{"compound": "Co4CuAgAl2", "space_group": "Cmmm", "method": "DFT-PBEsol", "remark": "without LO-TO splitting", "highest zone-center phonon frequency [cm⁻¹]": 347}
{"compound": "PdInAgCu", "space_group": "P4mm", "method": "DFT-PBEsol", "remark": "without LO-TO splitting", "highest zone-center phonon frequency [cm⁻¹]": 176}
{"compound": "CuAgMnSnSe4", "space_group": "I-4", "method": "PET-OMat-S (machine-learned potential)", "remark": "without LO-TO splitting", "highest zone-center phonon frequency [cm⁻¹]": 211}
{"compound": "SiTeH2", "space_group": "Cm", "method": "r2SCAN+rVV10", "remark": "doubtful: it relaxed to a cell whose proportions differ from the given one's by over 8%; without LO-TO splitting", "highest zone-center phonon frequency [cm⁻¹]": 4359}
{"compound": "TiMoSi3C5", "space_group": "P3m1", "method": "PET-OMat-S (machine-learned potential)", "remark": "without LO-TO splitting", "highest zone-center phonon frequency [cm⁻¹]": 803}
{"compound": "Hf2WAl3", "space_group": "R-3m", "method": "DFT (r2SCAN)", "remark": "without LO-TO splitting", "highest zone-center phonon frequency [cm⁻¹]": 494}
{"compound": "CsScCdBr6", "space_group": "P312", "method": "MACE-MPA-0 (machine-learned potential)", "remark": "without LO-TO splitting", "highest zone-center phonon frequency [cm⁻¹]": 244}
{"compound": "RbCsI2O6", "space_group": "Pm", "method": "SevenNet-0 (machine-learned potential)", "remark": "without LO-TO splitting", "highest zone-center phonon frequency [cm⁻¹]": 778}